Simulation summary

compound & symmetry & case & functional & formation energy [eV] \\
\hline
Ca₂AsI & R3̄m & neutral Ca vacancy (V_Ca), 28-atom cell, from the pure elements & SevenNet-l3i5 (machine-learned potential) & 3.42 \\